First-principles data

We ran r²SCAN-D4//ωB97X-D3(BJ) on gaseous Se(CF3) (name: (trifluoromethyl)selenium) (remark: not checked against measurements) and found that its vertical IE is 10.11 eV, its adiabatic IP is 9.88 eV, its electron affinity (vertical) is 2.69 eV, its AEA is 2.89 eV and its anion vertical detachment energy is 3.04 eV.
When Zr_i in ZrSi (Cmcm) is calculated with RPBE + transition-state theory with r²SCAN vibrations (remark: the same calculation in r2SCAN missed its lab check on diffusion in compounds; its lowest form is Zr on Si's site plus Si interstitial; a lower path may exist), the base-10 logarithm of the c-axis defect diffusivity in cm²/s at 300 °C is -13.3.
When polar orthorhombic (Pca21) ZrO2 with Lu on 6.25% of the cation sites and Ta on 6.25% of the cation sites (zero external stress, random alloy modelled by one Zr28Lu2Ta2O64 SQS) is calculated with r²SCAN+rVV10, the effective coordination number of oxygen is 3.4 and the average bond length of O is 2.140 Å.
We ran a collision-limit estimate on PBE0-D3(BJ) on the gas-phase reaction Ta(NEt)F3 → Ta(NEt)F2 + F (remark: not checked against measurements) and found that its log10 of an upper bound on the high-pressure rate constant in s⁻¹ at 200 °C is -49.8, its log10 of an upper bound on the high-pressure rate constant in s⁻¹ at 300 °C is -38.1 and its log10 of an upper bound on the high-pressure rate constant in s⁻¹ at 400 °C is -29.9.
We ran DD-RSH-CAM on H_i in ZrO2 (Pca21) (remark: a lower state may be missing; this method missed its lab check) and found that its upper limit of the stable charge-state range is 1 e and its lowest stable defect charge state is -1 e.
When Co occupying Si sites at the coincidence-lattice interface of B20-structured CoSi(001) against N-terminated TiN(111) (substituting for Si 1.8 Å from the interface plane, one antisite atom per 1.15 nm², matched at 6:15 surface cells, rotated by 0°, TiN strained by 1.5% and -2.4%) is calculated with DFT (r2SCAN) (remark: not checked against measurements; an idealized interface, with no sites tried inside the TiN; the host has moments that may be an artifact; the interface was relaxed in a higher electronic state), the segregation energy E_seg (zero: solute substituting in bulk CoSi, negative: bound) is -0.85 eV.
When an ordered monolayer of the thiol C2H6S (R-SH → RS* + ½ H2, R = ethyl) on pristine (0001) facet of Co (4.76 molecules/nm², 1 per cell) is calculated with optB88-vdW on rev-vdW-DF2 geometries (remark: not checked against measurements), the per-molecule reaction energy ΔEr (from the uncoated surface and gaseous reactant, ΔEr < 0 favorable) is -1.79 eV.
We ran HSE06-D3(BJ)//r²SCAN+rVV10 on the reaction O-H* + MoO2Cl2 → O-MoO2Cl* + HCl at a full inhibitor layer of aniline (bound by aniline + OH* → C6H6N* + H2O; 3.4 per nm²), less one molecule per cell, on amorphous SiO2 with 4.1 OH per nm² (1.45 nm² cell) (remark: not checked against measurements; one patch of a glass that a learned potential made; the slab has a lower form) and found that its apparent barrier (transition state vs. separated reactants) is 0.19 eV, its activation barrier relative to the adsorbed state is 0.99 eV, its reaction energy before product desorption, relative to the separated reactants is -0.27 eV and its reaction energy to the fully separated products, referenced to the separated reactants is 0.00 eV.
We ran ωB97X-D3(BJ) on gaseous CH3N(CH3)SiH2OSiH2OH and found that its electric dipole moment is 0.77 D.
We ran r²SCAN-D4//ωB97X-D3(BJ) on the gas-phase dissociative electron attachment e⁻ + SiH3(Me-amd) → SiH3 + Me-amd⁻ (Me-amd: N,N'-dimethylacetamidinato) (remark: not checked against measurements) and found that its thermochemical threshold at 0 K is 1.98 eV.
When Ag-atom loss from Ag(O2CH)⁻ to give O2CH⁻ in the gas phase is calculated with ωB97M-V//ωB97X-D3(BJ) (remark: not checked against measurements), the E_diss at 0 K is 1.01 eV.
When the reaction MoOF4 → MoOF3* + F* at a full inhibitor layer of acetylacetone (enol) (bound by Hacac → C5H7O2* + ½ H2; 3.4 per nm²), less one molecule per cell, on bare TiN(100) slab (cell footprint 1.78 nm², gas pressure set to 10 Pa) is calculated with transition-state theory on r²SCAN+rVV10 (remark: not checked against measurements; its electronic state is in doubt; with estimated vibrations), the log10 γ (γ = reaction probability per collision) at 400 °C is 0.0.
We ran DFT (r2SCAN) on an O atom (bonded to 1 In and 2 Ga; 3.20 Å from the defect) at interstitial H (charge -1; as a hydroxyl; nearest metals In at 2.4 Å, In at 2.7 Å, In at 2.7 Å, In at 2.8 Å and In at 3.0 Å) in a-InGaO (In:Ga = 1:2) (remark: not checked against measurements; a learned potential made the glass; it may ionize in a larger cell; metals trap two of the electrons, and in HSE06 such forms are almost never as stable as charge +1; includes a lasting rearrangement of the glass; without the cell's charged background, about 0.2 eV higher per unit of positive charge; with the core hole its sign may differ) and found that its O 1s binding energy shift without final-state effects, relative to the O average in the defect-free film is -0.14 eV and its initial-state O 1s core-level binding energy shift relative to the same atom in the defect-free structure is -0.30 eV.
We ran HISS on one added water molecule (whole or as two hydroxyls) in amorphous In-Zn oxide (In:Zn = 1:1) (at a site beside a void where it rests at charge 0 as two hydroxyls, with O bonded to Zn at 1.99 Å, Zn at 2.10 Å, In at 2.30 Å, and O bonded to In at 2.15 Å, In at 2.23 Å, Fermi level at the conduction band minimum, against water vapour) (remark: a learned potential made the glass; not checked against measurements, and a related check on crystals missed; without dispersion; one site in one model) and found that its charged-state formation energy (q = 0) is -1.24 eV.
We ran dielectric-dependent range-separated hybrid r²SCAN on free-standing monolayer antimonene (buckled honeycomb) (remark: such values missed their lab check) and found that its VBM relative to the vacuum level is -5.63 eV.
We ran hybrid DFT (HSE06) on hydrogen interstitial (H_i) in a-In-Ga-Zn-O with In:Ga:Zn = 4:2:3 (EF − E_CBM = 0, Δμ = 0 with respect to ½H2) (remark: a learned potential made the glass; the activation energy is too high, to judge by measurements) and found that its σ(E_f,min + Em,LR) over samples, q = +1 is 0.11 eV.
When the gas-phase dissociative electron attachment e⁻ + WCl5(NHMe) → WCl5⁻ + NHMe is calculated with PBE0-D3(BJ)//ωB97X-D3(BJ) (remark: not checked against measurements), the thermochemical threshold at 0 K is -1.10 eV.
When the surface reaction SiBr(ads) → Br(ads) + Si(ads) on Mo(110) is calculated with rev-vdW-DF2 (remark: not checked against measurements), the ΔE_rxn (species adsorbed separately) is -1.03 eV.
When the reaction Si-C + NH3 → Si-NH2 + H-C of one molecule with one Si-C bond in SiCO glass without hydrogen (carbon content 9 at.%, represented by Si42C10O64) (at one 1.89 Å bond picked as typical, with the attacked Si bonded to 2 O and 2 C, and the leaving C to 4 Si at angles of 84°, 103° and 112° to the bond, at the transition state) is calculated with r²SCAN+rVV10 (remark: the glass is a bond-switching model), the Bader charge on Si at the site of attack is 3.07 e, the Bader charge on the leaving C atom is -2.46 e, the Bader charge of the nitrogen from the molecule is -1.67 e and the atoms-in-molecules (AIM) net charge of the transferred hydrogen is 0.32 e.
We ran r²SCAN ΔSCF on r²SCAN+rVV10 geometries on an O atom (bonded to H and C, and to Hf of the surface; donating an H bond to F) of intact adsorbed MeOH on fluorinated monoclinic HfO2(-111) surface (18.3 F/nm²) (at a coverage of 0.76/nm²) (remark: its lab check passed, but had no case like this; the surface is metastable, as it has a lower form; a bond of the surface opens) and found that its O 1s core-level binding energy (CLBE, from the surface's pre-adsorption vacuum level, aligned to one measured peak) is 540.07 eV, its XPS chemical shift of O 1s from the substrate component is 2.23 eV, its initial-state term of ΔEB(O 1s) relative to the substrate line is 0.74 eV and its core-hole screening contribution to the O 1s BE shift relative to the substrate signal is 1.49 eV.
We ran HSE06 on r²SCAN geometries on an In atom (neighbours O at 2.08, 2.09, 2.10, 2.16 and 2.34 Å; nearest metal Ga at 2.99 Å; 2.96 Å from the defect) at an O vacancy holding two H (charge +1; as two H on metals; the missing O was bonded to 2 Ga and 2 Zn; nearest metals Ga at 1.8 Å, Zn at 2.1 Å, Ga at 2.7 Å, Zn at 3.0 Å and Zn at 3.6 Å) in amorphous InGaZnO4 of low density (5.24 g/cm³) (remark: a learned potential made the glass; the structure isn't a minimum in HSE06; this method's Ga and In couplings were 30 to 70% too small in two measured radicals; the isotropic part lacks core polarization; this form is never the stable one in HSE06) and found that its isotropic hyperfine interaction with the indium-115 nucleus is -38.5 MHz, its smallest-magnitude principal value of the ¹¹⁵In hyperfine tensor is -37.7 MHz, its second-strongest principal hyperfine coupling to the indium-115 nucleus is -38.1 MHz and its ¹¹⁵In A-tensor principal value (largest by absolute value) is -39.6 MHz.
When AlCl3 on a single free h-BN sheet (molecularly adsorbed at 0.74 per nm²) is calculated with RPBE-D3//r²SCAN+rVV10 (remark: not checked against measurements), the adsorption energy relative to ½ Al2Cl6 is -0.12 eV.
We ran HISS on an N vacancy in the interfacial region of pseudomorphic Al0.25Ga0.75N on GaN(0001) (3.6 Å inside GaN from its N-polar (000-1) interface with Al0.25Ga0.75N (interface 2), bonded to 4 Ga) (remark: one site in one model; a metastable level in HSE06; the same calculation in HSE06 missed its lab check) and found that its (+3/+2) charge transition level above the VBM of GaN is 0.93 eV and its (+2/+1) charge transition level above the VBM of GaN is 0.85 eV.
When the reaction triazole → C2H3N3* (with its ring open; triazole = 1,2,4-triazole) on bare Cu(111) (0.88 nm² cell) is calculated with RPBE//r²SCAN+rVV10 (remark: r2SCAN+rVV10 missed its lab check on barriers), the activation barrier relative to the adsorbed state is 2.15 eV and the apparent barrier (transition state vs. separated reactants) is 2.10 eV.
We ran r²SCAN+rVV10 on a slab model of the tetragonal HfO2 (101) surface (P42/nmc, free-standing, 6 cation layers) (indexed on a 3.6 × 3.6 × 5.2 Å cell, 1×2 cell, bare, doped with 1 Si for Hf per 89 Å² cell, dopants in the middle layers) (remark: not checked against measurements; the k-mesh can miss a band edge) and found that its mean ionization potential (IP) of the top and bottom surfaces is 7.17 eV, its mean electron affinity of the two faces is 2.33 eV and its theoretical energy band gap (counting any surface states) is 4.85 eV.
When LuRuGe (Pnma) (r²SCAN geometry, b < a < c setting) is calculated with LAK + Boltzmann transport with a constant mean free path (remark: the same calculation in r2SCAN missed its lab check; so anisotropic that a polycrystal's value can lie far from the mean), the apparent Hall density at T = 295 K based on the magnitude of the average RH is 1.27 ×10²² cm⁻³ and the μ_Hall/ℓ (T = 295 K, MFP ℓ in nm) is 3.30 cm²/(V s).
We ran LDA on rescaled PBEsol geometries on a (5 0 1)-oriented surface of Ir (Fm-3m) (vicinal to (100), no surface reconstruction) (remark: not checked against measurements) and found that its E_surf is 3.63 J/m2.
When polar orthorhombic (Pca21) HfO2 with Y on 12.5% of the cation sites and Ta on 12.5% of the cation sites (zero external stress, single Hf24Y4Ta4O64 SQS cell, concerted ferroelectric switching via tetragonal geometry) is calculated with r²SCAN+rVV10, the average displacement of the anions with respect to the cations is 0.568 Å and the path-averaged Z* per anion is -1.96 e.
We ran LAK on r²SCAN geometries on an O atom (bonded to 2 In and 1 Ga at 1.82 to 2.13 Å) in amorphous multicomponent oxide with In, Ga and Zn cations in a mole ratio of 2:1:1 (non-defective cell, melt-quench realization 3) (remark: such values missed their lab check; a learned potential made the glass) and found that its ¹⁷O C_Q is 5.71 MHz.
We ran ωB97M-V//PBE0-D3(BJ) on the gas-phase reaction TaCl4(NEt2) → TaHCl4 + EtN=CHMe (remark: not checked against measurements; the saddle lies below the separated products) and found that its Δ‡H at 298 K (one step) is 171.8 kJ mol⁻¹, its one-step free-energy barrier, ΔG‡, at T = 298 K and p = 1 bar is 173 kJ mol⁻¹, its one-step free-energy barrier, ΔG‡, at T = 500 K and p = 1 bar is 174 kJ mol⁻¹ and its one-step free-energy barrier, ΔG‡, at T = 700 K and p = 1 bar is 174 kJ mol⁻¹.
We ran DFT (r2SCAN) on an O atom (bonded to 2 In, 1 Ga and 1 Zn; 3.93 Å from the defect) at an O vacancy holding two H (charge 0; as two H on metals; the missing O was bonded to 1 In and 3 Zn; nearest metals Zn at 1.9 Å, Zn at 2.1 Å, Zn at 2.3 Å, In at 2.6 Å and Zn at 3.1 Å) in amorphous In-Ga-Zn oxide (In:Ga:Zn = 1:1:4) (remark: not checked against measurements; a learned potential made the glass; with the core hole its sign may differ) and found that its O 1s binding energy shift without final-state effects, relative to the O average in the defect-free film is 0.02 eV and its initial-state O 1s core-level binding energy shift relative to the same atom in the defect-free structure is -0.03 eV.
We ran r²SCAN+rVV10//rev-vdW-DF2 on the reaction Ru(dmbd)* + O* → Ru* + CH3C(CH2)C(CH2)(CH3)O* on Ru(0001) (dmbd: 2,3-dimethylbutadiene) (remark: the same calculation in rev-vdW-DF2 missed its lab check; the saddle is only one stage's, and another may be higher; DFT didn't follow the whole path) and found that its activation energy relative to the separately adsorbed reactants is 2.73 eV.